Computed values

rhombohedral CoNi$_{2}$CuAl$_{4}$ (R-3m, No. 166) by r2SCAN → unscreened plasma frequency 4.76 eV, root-mean-square Fermi velocity 6.59 ×10⁵ m/s, product of electrical resistivity ρ and carrier mean free path λ 15.0 ×10⁻¹⁶ Ω m², minimum plasma frequency 3.20 eV, maximum plasma frequency 5.37 eV, ρλ along the most favorable axis 11.5 ×10⁻¹⁶ Ω m²
trigonal Sr$_{3}$Mn$_{2}$RuO$_{9}$ (P-3m1, No. 164) by r2SCAN+U → unscreened plasma frequency 2.35 eV, root-mean-square Fermi velocity 5.23 ×10⁵ m/s, product of electrical resistivity ρ and carrier mean free path λ 48.9 ×10⁻¹⁶ Ω m², minimum plasma frequency 2.32 eV, maximum plasma frequency 2.41 eV, ρλ along the most favorable axis 45.5 ×10⁻¹⁶ Ω m²
tetragonal HoCoIn$_{5}$ (P4/mmm, No. 123) by r2SCAN → unscreened plasma frequency 4.42 eV, root-mean-square Fermi velocity 7.34 ×10⁵ m/s, product of electrical resistivity ρ and carrier mean free path λ 19.1 ×10⁻¹⁶ Ω m², minimum plasma frequency 3.50 eV, maximum plasma frequency 4.82 eV, ρλ along the most favorable axis 16.4 ×10⁻¹⁶ Ω m²
monoclinic CaCoZn$_{11}$ (C2/m, No. 12) by r2SCAN → unscreened plasma frequency 3.76 eV, root-mean-square Fermi velocity 4.89 ×10⁵ m/s, product of electrical resistivity ρ and carrier mean free path λ 19.2 ×10⁻¹⁶ Ω m², minimum plasma frequency 2.53 eV, maximum plasma frequency 4.47 eV, ρλ along the most favorable axis 14.5 ×10⁻¹⁶ Ω m²
tetragonal Sc$_{3}$Rh$_{5}$B$_{2}$ (P4/mbm, No. 127) by r2SCAN → unscreened plasma frequency 3.71 eV, root-mean-square Fermi velocity 4.55 ×10⁵ m/s, product of electrical resistivity ρ and carrier mean free path λ 17.7 ×10⁻¹⁶ Ω m², minimum plasma frequency 2.75 eV, maximum plasma frequency 5.11 eV, ρλ along the most favorable axis 10.2 ×10⁻¹⁶ Ω m²
tetragonal PdPt$_{2}$AgB (P4/mmm, No. 123) by r2SCAN → unscreened plasma frequency 2.37 eV, root-mean-square Fermi velocity 5.27 ×10⁵ m/s, product of electrical resistivity ρ and carrier mean free path λ 51.9 ×10⁻¹⁶ Ω m², minimum plasma frequency 2.26 eV, maximum plasma frequency 2.42 eV, ρλ along the most favorable axis 42.9 ×10⁻¹⁶ Ω m²
tetragonal Mg$_{2}$CoPt$_{9}$ (P4/mmm, No. 123) by r2SCAN → unscreened plasma frequency 4.54 eV, root-mean-square Fermi velocity 3.86 ×10⁵ m/s, product of electrical resistivity ρ and carrier mean free path λ 9.99 ×10⁻¹⁶ Ω m², minimum plasma frequency 3.81 eV, maximum plasma frequency 4.86 eV, ρλ along the most favorable axis 8.73 ×10⁻¹⁶ Ω m²
SrLa2Mn3O9 (P-3c1) by r2SCAN+U → unscreened plasma frequency 2.60 eV, root-mean-square Fermi velocity 6.53 ×10⁵ m/s, product of electrical resistivity ρ and carrier mean free path λ 50.9 ×10⁻¹⁶ Ω m², minimum plasma frequency 2.31 eV, maximum plasma frequency 2.73 eV, ρλ along the most favorable axis 47.2 ×10⁻¹⁶ Ω m²
orthorhombic Ho$_{2}$Au (Pnma, No. 62) by r2SCAN → unscreened plasma frequency 2.58 eV, root-mean-square Fermi velocity 2.81 ×10⁵ m/s, product of electrical resistivity ρ and carrier mean free path λ 22.6 ×10⁻¹⁶ Ω m², minimum plasma frequency 2.29 eV, maximum plasma frequency 2.77 eV, ρλ along the most favorable axis 18.9 ×10⁻¹⁶ Ω m²
La6Ni2N (P21/c) by r2SCAN → unscreened plasma frequency 1.72 eV, root-mean-square Fermi velocity 1.98 ×10⁵ m/s, product of electrical resistivity ρ and carrier mean free path λ 35.5 ×10⁻¹⁶ Ω m², minimum plasma frequency 1.58 eV, maximum plasma frequency 1.83 eV, ρλ along the most favorable axis 32.6 ×10⁻¹⁶ Ω m²
tetragonal Rh$_{4}$AuZn$_{5}$ (P4/mmm, No. 123) by r2SCAN → unscreened plasma frequency 5.67 eV, root-mean-square Fermi velocity 7.07 ×10⁵ m/s, product of electrical resistivity ρ and carrier mean free path λ 11.2 ×10⁻¹⁶ Ω m², minimum plasma frequency 4.57 eV, maximum plasma frequency 6.15 eV, ρλ along the most favorable axis 9.22 ×10⁻¹⁶ Ω m²
monoclinic Ag$_{2}$VF$_{8}$ (C2/m, No. 12) by r2SCAN+rVV10 → unscreened plasma frequency 1.61 eV, root-mean-square Fermi velocity 3.38 ×10⁵ m/s, product of electrical resistivity ρ and carrier mean free path λ 63.9 ×10⁻¹⁶ Ω m², minimum plasma frequency 0.06 eV, maximum plasma frequency 2.78 eV, ρλ along the most favorable axis 21.5 ×10⁻¹⁶ Ω m²
Mg2In6Bi (C2/m) by r2SCAN → unscreened plasma frequency 6.70 eV, root-mean-square Fermi velocity 9.84 ×10⁵ m/s, product of electrical resistivity ρ and carrier mean free path λ 11.7 ×10⁻¹⁶ Ω m², minimum plasma frequency 5.62 eV, maximum plasma frequency 7.30 eV, ρλ along the most favorable axis 9.91 ×10⁻¹⁶ Ω m²
rhombohedral V$_{2}$AuC (R-3m, No. 166) by r2SCAN → unscreened plasma frequency 4.23 eV, root-mean-square Fermi velocity 4.01 ×10⁵ m/s, product of electrical resistivity ρ and carrier mean free path λ 11.7 ×10⁻¹⁶ Ω m², minimum plasma frequency 3.47 eV, maximum plasma frequency 4.56 eV, ρλ along the most favorable axis 9.67 ×10⁻¹⁶ Ω m²
monoclinic Y$_{2}$Sc (Cm, No. 8) by r2SCAN → unscreened plasma frequency 2.56 eV, root-mean-square Fermi velocity 3.01 ×10⁵ m/s, product of electrical resistivity ρ and carrier mean free path λ 23.8 ×10⁻¹⁶ Ω m², minimum plasma frequency 2.26 eV, maximum plasma frequency 2.83 eV, ρλ along the most favorable axis 20.5 ×10⁻¹⁶ Ω m²
tetragonal VCo$_{3}$Pt$_{12}$ (P4/mmm, No. 123) by r2SCAN → unscreened plasma frequency 4.34 eV, root-mean-square Fermi velocity 3.39 ×10⁵ m/s, product of electrical resistivity ρ and carrier mean free path λ 9.89 ×10⁻¹⁶ Ω m², minimum plasma frequency 3.59 eV, maximum plasma frequency 4.67 eV, ρλ along the most favorable axis 8.71 ×10⁻¹⁶ Ω m²
hexagonal ordered Hf$_{0.5}$Zr$_{0.5}$AuGa (P-6m2, No. 187) by r2SCAN → unscreened plasma frequency 2.26 eV, root-mean-square Fermi velocity 3.25 ×10⁵ m/s, product of electrical resistivity ρ and carrier mean free path λ 41.2 ×10⁻¹⁶ Ω m², minimum plasma frequency 1.90 eV, maximum plasma frequency 2.42 eV, ρλ along the most favorable axis 38.6 ×10⁻¹⁶ Ω m²
CaMg3Ga2 (C2/m) by r2SCAN → unscreened plasma frequency 3.91 eV, root-mean-square Fermi velocity 6.16 ×10⁵ m/s, product of electrical resistivity ρ and carrier mean free path λ 20.8 ×10⁻¹⁶ Ω m², minimum plasma frequency 3.24 eV, maximum plasma frequency 4.38 eV, ρλ along the most favorable axis 16.8 ×10⁻¹⁶ Ω m²
orthorhombic ZrCu$_{7}$Al$_{5}$ (Imm2, No. 44) by r2SCAN → unscreened plasma frequency 4.49 eV, root-mean-square Fermi velocity 6.42 ×10⁵ m/s, product of electrical resistivity ρ and carrier mean free path λ 16.6 ×10⁻¹⁶ Ω m², minimum plasma frequency 3.92 eV, maximum plasma frequency 5.44 eV, ρλ along the most favorable axis 11.2 ×10⁻¹⁶ Ω m²
tetragonal SrLa$_{2}$Bi$_{9}$ (P4/mmm, No. 123) by r2SCAN+rVV10 → unscreened plasma frequency 5.44 eV, root-mean-square Fermi velocity 8.06 ×10⁵ m/s, product of electrical resistivity ρ and carrier mean free path λ 14.5 ×10⁻¹⁶ Ω m², minimum plasma frequency 4.72 eV, maximum plasma frequency 5.76 eV, ρλ along the most favorable axis 13.2 ×10⁻¹⁶ Ω m²
MgAu5Zn4 (P4/mmm) by r2SCAN → unscreened plasma frequency 8.37 eV, root-mean-square Fermi velocity 13.7 ×10⁵ m/s, product of electrical resistivity ρ and carrier mean free path λ 9.86 ×10⁻¹⁶ Ω m², minimum plasma frequency 7.43 eV, maximum plasma frequency 8.81 eV, ρλ along the most favorable axis 8.96 ×10⁻¹⁶ Ω m²
tetragonal Ag$_{2}$Au$_{4}$In (I4/mmm, No. 139) by r2SCAN → unscreened plasma frequency 7.15 eV, root-mean-square Fermi velocity 11.4 ×10⁵ m/s, product of electrical resistivity ρ and carrier mean free path λ 11.9 ×10⁻¹⁶ Ω m², minimum plasma frequency 7.04 eV, maximum plasma frequency 7.20 eV, ρλ along the most favorable axis 11.8 ×10⁻¹⁶ Ω m²
monoclinic Y$_{4}$GeBiTe$_{2}$ (P2/m, No. 10) by r2SCAN+rVV10 → unscreened plasma frequency 3.45 eV, root-mean-square Fermi velocity 7.11 ×10⁵ m/s, product of electrical resistivity ρ and carrier mean free path λ 29.6 ×10⁻¹⁶ Ω m², minimum plasma frequency 3.34 eV, maximum plasma frequency 3.58 eV, ρλ along the most favorable axis 28.5 ×10⁻¹⁶ Ω m²
orthorhombic Cu$_{5}$AgAu$_{2}$ (Pbam, No. 55) by r2SCAN → unscreened plasma frequency 7.35 eV, root-mean-square Fermi velocity 10.3 ×10⁵ m/s, product of electrical resistivity ρ and carrier mean free path λ 9.86 ×10⁻¹⁶ Ω m², minimum plasma frequency 7.14 eV, maximum plasma frequency 7.52 eV, ρλ along the most favorable axis 9.55 ×10⁻¹⁶ Ω m²